First-principles data

When the Cl2 + clean bixbyite Y2O3(111) system (coverage 0.52 per nm², reacted: split into Cl (on O) and Cl (on Y), 1 Cl-Cl bond opened) is calculated with ωB97M-V//r2SCAN+rVV10 (remark: not checked against measurements; other products may be lower), the reactive adsorption energy from the gas (negative if exothermic) is -2.95 eV.